compound  space group  system  functional  remark  result
MgLaSn  I4/mmm  -  MS-PBEl  doubtful: it includes the strain energy of another functional's geometry  formation energy per atom -0.68 eV per atom
CaSF  C2/m  on the lattice of BaSF  HSEsol+SOC  -  calculated min. direct gap 2.720 eV